Calculated properties

Q: What does LAK on r2SCAN geometries give for an O atom (bonded to 3 In at 2.03 to 2.11 Å) in amorphous In-Zn oxide (In:Zn = 5:1) (defect-free, quenched sample 5) (remark: such values missed their lab check; a learned potential made the glass)?
A: The ¹⁷O quadrupole coupling C_Q (eQV_zz/h) is 2.53 MHz.

Q: What does RPBE give for Mn diffusion along the coincidence interface of Cu(111) with Al-terminated wurtzite AlN(0001) (domain-matched at 13:9 surface unit cells, 13.9° twist, AlN carrying strains of -2.2% and -2.2%) (remark: the same calculation in r2SCAN missed its lab check; an idealized interface)?
A: The E_a along [-101], with any defect formation energy included is 1.65 eV, the E_a along [1-21], with any defect formation energy included is 1.65 eV, the activation energy difference relative to bulk diffusion, along the easiest direction is 0.00 eV and the difference between grain-boundary and bulk activation energies plus segregation energy (lowest-barrier direction) is -0.07 eV.

Q: What does binary-encounter-Bethe (BEB) theory on G0W0 levels//ωB97X-D3(BJ) give for gaseous Ni(CO)3(NCMe) (name: (acetonitrile)tricarbonylnickel) (remark: not checked against measurements)?
A: The total ionization cross section at an incident electron energy of 8 eV is 0.144 Å², the total ionization cross section at an incident electron energy of 10 eV is 0.762 Å², the total ionization cross section at an incident electron energy of 12 eV is 1.37 Å², the total ionization cross section at an incident electron energy of 15 eV is 2.39 Å², the total ionization cross section at an incident electron energy of 20 eV is 5.91 Å² and the total ionization cross section at an incident electron energy of 30 eV is 11.9 Å².

Q: What does HSE give for Sr on Hf's site next to Y on Hf's site in HfO2 (Pca21) (in its lowest form at each charge) (remark: the pair may not be bound; its two charges lie on unlike sites or axes; not checked against measurements)?
A: The (−1/−3) transition level above the valence band is 1.44 eV, the pressure coefficient of the energy separation from the VBM up to the (-1/-3) level is 9 meV/GPa and the d(E_C − E_T)/dp, -1/-3 level is -1 meV/GPa.

Q: What does r2SCAN on HSE06 geometries give for the titanium–hafnium complex (Ti_Zr–Hf_Zr) in baddeleyite (ZrO2) (charge -1, spin 1/2, about C1 symmetry, nucleus: Zr with 7 O at 2.06 to 2.29 Å, 3.43 Å from the atom with the most spin) (remark: hardly checked against measurements for such a metal; the isotropic part lacks core polarization; in a test radical the isotropic part was over 25% off the all-electron value)?
A: The ⁹¹Zr anisotropic hyperfine coupling constant b (A∥ = a + 2b) is -0.24 MHz.

Task: estimate the r2SCAN+rVV10 result for β-Si3N4(0001) with 6.0 OH and 6.0 NH per nm², after adsorbing 1.3 HCl per nm² (1.50 nm² surface cell) (remark: a rebuilt layer, which a real surface needn't reach; from a provisional projection; the starting surface has a lower form).
Answer: mean ICOHP in the starting surface of the silicon–nitrogen back bonds that remain intact, surface Si subsequently bonded to 1 added Cl -8.43 eV and ICOHP_avg,after of retained Si–N back bonds for surface Si coordinated by 1 added Cl -8.23 eV

Q: What does RPBE on r2SCAN geometries give for antimony diffusion by exchange with a vacancy in Ni2Al3 (P-3m1) (initial configuration Sb on Ni site plus V(Ni), ground-state pair has Sb shifted to the Al site) (remark: the same calculation in r2SCAN missed its lab check; may not be converged with the cell's size; an upper bound)?
A: The extrinsic diffusion activation energy (fixed vacancy concentration) is 1.03 eV.

Task: estimate the r2SCAN+rVV10//rev-vdW-DF2 result for the reaction Mo(CH2CHCH2)Cp(CO)2* → Mo(cyclo[CCHCHCHCH])(CH2CHCH2)(CO)2* + H* on Mo(111) (remark: the same calculation in rev-vdW-DF2 missed its lab check).
Answer: forward barrier E_a,fwd, referenced to the adsorbed reactant 0.64 eV and transition-state energy relative to the gas-phase reactant -4.86 eV

Task: estimate the r2SCAN on HSE06 geometries result for Ga on Zn's site next to Li on Zn's site in InGaZnO4 (P2/m) (Ga and Zn ordered in rows, charge +1, spin 1/2, about C1 symmetry, nucleus: O with 2 Ga at 1.85 to 2.12 Å and 2 Zn at 2.05 to 2.06 Å, 2.62 Å from the atom with the most spin).
Answer: ¹⁷O nuclear quadrupole coupling e²Qq/h -2.96 MHz and local spin population from Voronoi analysis 0.080 electrons

Task: estimate the HSE06 on r2SCAN geometries result for a Zn atom (bonded to 4 O; to 5 O without the defect; 3.72 Å from the defect) at an O vacancy holding two H (charge 0; as two H on metals; the missing O was bonded to 4 Zn; nearest metals Zn at 1.9 Å, Zn at 1.9 Å, Zn at 1.9 Å, Zn at 2.2 Å and Ga at 3.5 Å) in amorphous mixed oxide of indium, gallium and zinc in the atomic proportions 5:1:6 (remark: such values missed their lab check; a learned potential made the glass).
Answer: ⁶⁷Zn quadrupolar coupling constant C_Q -15.3 MHz

Q: What does r2SCAN ΔSCF give for the carbon–arsenic complex (C_As–As_Ga) in GaAs (charge +1, atom: As with 1 C at 2.01 Å and 3 As at 2.53 Å, part of the defect) (remark: such values missed their lab check; one k-point can split like atoms by about 0.3 eV; less sure, as charge may have moved towards the hole)?
A: The E_B(As 3d) − E_B(As 3d, perfect crystal) is 2.23 eV and the final-state term of the As 3d CLS (referenced to the defect-free bulk) is -0.22 eV.

Task: estimate the rev-vdW-DF2 result for the band of the bend of SiH bonded to two Cl and Si (the lower in wavenumber of 2 such; one mode per cell) at the reacting site after the step SiH2Cl2(g) → SiHCl2* + H* (at an adatom and the nearest rest atom (bare Si and bare Si)) on clean Si(111)-2×2 with adatoms (1.5 nm² cell) (remark: the product may have lower forms).
Answer: harmonic vibrational frequency 700 1/cm

Q: What does ωB97M-V//r2SCAN+rVV10 with a CCSD(T) cluster correction give for the reaction Ge-H* + GaMe3 → Ge-GaMe2* + CH4 (ligand exchange on a hydrogen-ended surface) on Ge(100)-(2×1) with H-Ge-Ge-H surface dimers (1.28 nm² surface cell) (remark: not checked against measurements)?
A: The adsorption energy prior to reaction, negative for binding is -0.58 eV, the reaction energy ΔE, separated reactants → separated products is -1.13 eV, the energy of reaction from isolated reactants to adsorbed products, before any product desorbs is -1.30 eV and the desorption energy of the gas-phase product is 0.16 eV.

Q: What does r2SCAN on HSE06 geometries give for the boron–boron complex (B_Mg–B_Mg) in MgO (charge -1, spin 1/2, about C2v symmetry, nucleus: Mg with 6 O at 2.05 to 2.20 Å, 2.7 Å from the atom with the most spin, mean of 4 alike) (remark: the isotropic part lacks core polarization)?
A: The isotropic hyperfine constant a(²⁵Mg) is 1.00 MHz and the b(²⁵Mg) = (A∥ − a)/2 is -0.10 MHz.

Task: estimate the HSE06 ΔSCF result for an N atom (bonded to 1 H at 1.02 Å and 3 Ga at 1.92 to 1.95 Å; 3.2 Å from the defect's centre; 1.0 Å into the GaN from the interface at the N face (000-1) of GaN) at a Si dangling bond (backed by three N) with added OH (charge 0; 1.4 Å into the amorphous Si3N4 from the interface at the N face (000-1) of GaN) in a stack of Si3N4 on the polar planes of GaN (remark: atoms' shifts narrowly missed their lab check; one small model of the interface).
Answer: ΔE_B(N 1s) with respect to the mean E_B inside the GaN without the defect 0.74 eV

Q: What does r²SCAN give for substitutional gadolinium on the barium site in tetragonal BaTiO3 (remark: the perfect host is probably unstable at 0 K)?
A: The nearest-neighbour Gd–O distance, charge state +1 is 2.34 Å and the magnitude of the Gd displacement from its lattice site for defect charge +1 is 0.47 Å.

Task: estimate the r2SCAN ΔSCF on HSE06 geometries result for an O atom (bonded to 3 Al at 1.71 to 1.83 Å; 4.4 Å from the defect's centre; 5.0 Å into the amorphous Al2O3 from the interface at the Ga face (0001) of Al0.25Ga0.75N) at an O vacancy (charge +2; 3.6 Å into the amorphous Al2O3 from the interface at the Ga face (0001) of Al0.25Ga0.75N) in a stack of Al2O3 on Al0.25Ga0.75N(0001) (remark: atoms' shifts narrowly missed their lab check; one small model of the interface; the glass has partly ordered; includes a wider rearrangement of the stack).
Answer: O 1s core-level shift with respect to the mean binding energy in the interior of a-Al2O3 without the defect 0.18 eV

Q: What does r2SCAN+rVV10 give for the band of the antisymmetric Si-C stretch of CH3 bonded to Si (mixed with the motion of the slab's own bonds; rock of CH3 bonded to Si; 2 modes per cell) at the reacting site before the step O-SiMe3* + SiCl4 → O-SiCl3* + SiMe3Cl (earlier: SiMe3(NMe2) binds at O-H and loses NMe2 as HNMe2) on Q³ α-cristobalite SiO2(101) surface (4.9 SiOH nm⁻²) (cell area 1.6 nm²) (remark: less sure, as it couples to atoms that were held)?
A: The portion of the band attributable to the stated motion is 27 %.

Task: estimate the r2SCAN+rVV10 result for substitutional tungsten on the lead site in rock-salt PbSe (Fm-3m) (remark: the spin is unsure).
Answer: unpaired-electron count n_unp at a net charge of +4 0.0, unpaired-electron count n_unp at a net charge of +3 1, unpaired-electron count n_unp at a net charge of +2 2, unpaired-electron count n_unp at a net charge of +1 3, μ_W in the PAW sphere at defect charge state q = +3 1.03 μ_B and μ_W in the PAW sphere at defect charge state q = +2 1.77 μ_B

Q: What does r²SCAN give for F on O's site in amorphous In-Ga-Zn oxide (In:Ga:Zn = 2:1:2) (at an O site originally bonded to Zn at 2.03 Å, Zn at 2.08 Å, In at 2.11 Å, In at 2.25 Å) (remark: a learned potential made the glass; not checked against measurements; one site in one model; includes a lasting rearrangement of the glass)?
A: The Fermi level, counted upwards from the conduction band minimum, at which the ion takes two electrons and parts into a neutral O vacancy and a distant ion (charge +1) is 0.80 eV.

Task: estimate the ωB97X-D3(BJ) result for the gas-phase insertion CuI + SiCl2 → Cu(SiCl2I).
Answer: Cu···I distance for the cleaved bond in the product 3.85 Å, Mayer bond order between the formerly bonded Cu and I atoms in the product 0.05, r_Cu–Si (new bond, product geometry) 2.23 Å, Mayer's bond order for the new copper-silicon bond in the reaction product 1.04, r_Si–I (new bond, product geometry) 2.43 Å and Mayer's bond order for the new silicon-iodine bond in the reaction product 1.14

Task: estimate the r2SCAN+rVV10 result for a surface Zn atom (bonded to 3 O, and to S of the adsorbate; level with the adsorbate-free surface's top heavy atom) beside intact adsorbed EtSH on clean wurtzite ZnO(10-10) (surface coverage 0.75 nm⁻²) (remark: at best metastable, as a reacted form is lower).
Answer: shortest Zn–O bond 1.88 Å, longest Zn-O bond distance 1.98 Å and Zn–S bond length to the adsorbate 2.39 Å

Q: What does PBE0-D3(BJ)/SMD//B3LYP-D4 with 12 explicit outer waters give for [Au(C3H4N2)(H2O)]⁺(aq) + C3H4N2(aq) ⇌ [Au(C3H4N2)2]⁺(aq) + H2O (ligand, in any protonation state: pyrazole) (remark: the same calculation in ωB97M-V/SMD missed its lab check; the method's mean absolute error on like measurements is 3.3 log units)?
A: The log10 of the stability constant at 25 °C is 8.1.

Q: What does r2SCAN-D4/SMD//B3LYP-D4 with 12 explicit outer waters give for the aqueous equilibrium [Sb(H3SiO4)(OH)2] + H4SiO4 ⇌ [Sb(H3SiO4)2(OH)(H2O)] (ligand, in any protonation state: silicate) (remark: not checked against measurements, and ωB97M-V/SMD's mean absolute error on binding constants is 2.5 log units)?
A: The log10(K_eq) at T = 25 °C is -0.9.

Q: What does r²SCAN give for the phosphorus–magnesium complex (P_In–Mg_In) in InP (charge +1, Cs symmetry, local vibrational mode: the 12th highest of 12 found about its light atoms, in a phonon gap) (remark: further local modes may be missing)?
A: The weight in the mode's kinetic energy distribution (KED) of a single P at 2.27 Å from the defect P, highest of 3 such atoms is 0.23, the KE(defect P)/KE(mode) is 0.22, the E_kin(atom)/E_kin(mode) for P at 2.27 Å from the defect P (rank 2 of 3 such atoms, largest share first) is 0.12, the fraction of the mode's kinetic energy on one P atom 2.27 Å from the defect P (3rd largest among 3 such atoms) is 0.05, the proportion of the vibrational mode's kinetic energy localised on one phosphorus atom 2.23 Å from the defect's phosphorus is 0.04 and the tilt of the defect P atom's oscillation direction away from ⟨110⟩ is 15 degrees.

Task: estimate the r2SCAN+rVV10 result for monolayer AlInSeTe2 in the α-In2Se3 structure (bottom to top: Te-Al-Se-In-Te) (polar starting point (bottom metal in tetrahedra, top metal in octahedra), relaxed) (remark: not checked against measurements).
Answer: energy of the valence band top at the Gamma point measured from the vacuum level above -5.627 eV and E_CBM(M) − E_vac (top side) -4.592 eV

Q: What does r2SCAN on HSE06 geometries give for substitutional vanadium on the titanium site in rutile (TiO2) (q = 0, S = 1/2, approximately C_2v symmetry) (remark: its structure isn't quite that of the measured centre)?
A: The total spin population on the O atoms is -0.03 electrons, the total spin population on the Ti atoms is 0.09 electrons and the total spin population on the V atoms is 0.95 electrons.

Q: What does RPBE ΔSCF on r2SCAN+rVV10 geometries give for a surface Cu atom (bonded to 8 Cu, and to N of the adsorbate; 0.1 Å above the adsorbate-free surface's top heavy atom; one of 4 alike) beside the adsorbed product of the step N2H4 → NH2* + NH2* (N2H4 dissociates at its N-N bond) on bare Cu(100) slab (surface coverage 0.99 nm⁻²) (remark: the product may have lower forms)?
A: The E_B(Cu 2p3/2) (E_F = 0, calibrated to one experimental line) is 932.42 eV and the Cu 2p3/2 core-level shift with respect to the substrate line is -0.39 eV.

Q: What does r2SCAN+rVV10//rev-vdW-DF2 give for CH2C* → CH2* + C* on aluminum/copper-terminated θ-CuAl2(101) (remark: not checked against measurements; the surface itself rearranges)?
A: The Δ_rE for separately adsorbed species is 0.37 eV.

Task: estimate the rev-vdW-DF2 result for a SnSSe (Se-Sn-S from the bottom) on PtSe2 bilayer sliding from AbC AbC to AbC BcA stacking (site order bottom to top, uppercase = anion, coherently strained layers) (remark: not checked against measurements).
Answer: lattice constant a 3.734 Å, change in the electrostatic potential step (top vacuum minus bottom vacuum) -103.2 mV and switchable P_2D (half the absolute change in vertical dipole per area) 0.457 pC/m

Task: estimate the r2SCAN+rVV10 result for a gain peak (mostly the O-H stretch of weakly hydrogen-bonded OH bonded to two Al; the lower in wavenumber of 2 such) in the infrared difference spectrum (after less before, reacting groups only, field normal to the surface, 20 cm-1 line width) of the step Ru(chd)(CO)3 → Ru(chd)(CO)2* + CO (chd = 1,3-cyclohexadiene) on hydroxylated α-Al2O3(0001) surface with 15.3 bridging OH groups per nm² (cell area 1.4 nm²) (remark: not checked against measurements; the product may have lower forms).
Answer: infrared intensity per cell of a single line as high as the gain peak 100 km/mol

Task: estimate the B3LYP-D4/C-PCM result for the third transition state in the aqueous cleavage of the Ge-H bond of GeH3-H by OH⁻ with N(CH3)4⁺ (3 further explicit waters, etchant at 1 mol/L, its parts already together, associative path; at this point: H transfer) (remark: a structure keeps a stray imaginary mode).
Answer: Ge–H distance to the leaving group 3.385 Å and magnitude of the unstable-mode frequency 1255 1/cm